compound  symmetry  theory  formation energy per atom [eV per atom]
Sc₄AsS₃  #139  PBEsol  -1.88